Computed values

Q: What does DFT-HSE06 give for Co at an interstitial site next to C on a lattice site (Coᵢ–C_{Si}) in diamond cubic Si (charge 0, spin 1/2, about C2v symmetry, nucleus: Co with 9 Si at 2.34 to 2.66 Å, part of the defect and with the most spin) (remark: not checked against measurements)?
A: The quadrupolar coupling constant CQ of ⁵⁹Co is -114 MHz and the quadrupole asymmetry parameter is 0.22.

Q: What does rev-vdW-DF2 give for the reaction CH3CH2CH2CH2* → CH3CH2CHCH2* + H* on Ir(211) (remark: this method missed its lab check)?
A: The activation barrier relative to the adsorbed reactant is 0.17 eV.

Q: What does PBE0-D3(BJ)//ωB97X-D3(BJ) give for the gas-phase dissociative electron attachment e⁻ + PO(OMe) → P(OMe)⁻ + O (remark: not checked against measurements)?
A: The thermochemical onset at 0 K is 6.25 eV.

Q: What does PBEsol ΔSCF on r²SCAN+rVV10 geometries give for a C atom (bonded to 2 H, C and Ga; one of 3 alike) of intact adsorbed GaEt3 on non-crystalline InGaZnO₄ carrying 6.9 OH per nm² of surface (0.86 nm⁻² coverage) (remark: its lab check passed, but had no case like this; one small patch, and a learned potential made the glass; the surface is metastable, as it has a lower form)?
A: The binding energy Eb of the carbon 1s level with respect to the vacuum level of the surface without adsorbates (calibrated to one measured line) is 288.21 eV.

Task: estimate the LAK on r²SCAN geometries result for an O atom (of a hydroxyl; neighbours In at 2.12 Å (which has 6 O), In at 2.20 Å (6 O), In at 2.38 Å (6 O); H at 0.984 Å; 0.98 Å from the defect) at interstitial H (charge +1; as a hydroxyl; nearest metals In at 2.7 Å, In at 2.7 Å, In at 2.8 Å, In at 3.0 Å and In at 3.1 Å) in amorphous phase of In-Ga-Zn-O with 4:1:1 cation stoichiometry (remark: such values missed their lab check; a learned potential made the glass; the structure isn't a minimum in HSE06; includes a lasting rearrangement of the glass).
Answer: oxygen-17 quadrupolar coupling C_Q -5.77 MHz and η (EFG) 0.17

Task: estimate the r²SCAN on r²SCAN+rVV10 geometries result for a surface Mo atom (bonded to 2 O and 10 Mo, and to C of the adsorbate; 1.0 Å below the adsorbate-free surface's top heavy atom) beside reacted HfCp2Me2 (split into C11H13Hf (on O) and CH3 (on Mo)) on Mo(110), with half a layer of O in threefold hollows (2×1) (coverage 0.89 per nm²) (remark: other products may be lower).
Answer: initial-state Bader charge of Mo (no core hole) 0.68 e and Bader charge on Mo in the core-hole state, including the charge of the hole 0.23 e

Q: What does ωB97M-V//PBE0-D3(BJ) give for the gas-phase reaction V(OEt)4 → V(OEt)3 + OEt (remark: not checked against measurements)?
A: The enthalpy of bond dissociation at 298 K is 328.6 kJ mol⁻¹, the Gibbs energy change on reaction at 298 K and 1 bar is 264 kJ mol⁻¹, the Gibbs energy change on reaction at 500 K and 1 bar is 219 kJ mol⁻¹ and the Gibbs energy change on reaction at 700 K and 1 bar is 175 kJ mol⁻¹.

Task: estimate the HISS result for interstitial F next to interstitial H in monoclinic HfO2 [P21/c] (net spin 1 μB at charge -1 and 0 μB at charge -2, in a metastable form at charge -1) (remark: one charge is never the lowest (negative U); the pair isn't bound at some charges; such values missed their lab check).
Answer: PL FWHM (0 K, electron capture, initial charge -1) 0.69 eV